Calculated properties

Crystal	System	Functional	Remark	Vacuum level at the polarization's positive face minus that at its negative face [eV]
freestanding Hf0.5Zr0.5O2 membrane with (001) faces and 4 cation layers, derived from the polar oIII polymorph (Pca2_1)	polar axis along c, alternating Hf and Zr planes, 2 H2O adsorbed per 26 Å² surface cell on each side	PBEsol on r²SCAN+rVV10 geometries	not checked against measurements; it may have no barrier to the lower form; sensitive to the arrangement of H; only metastable	-0.44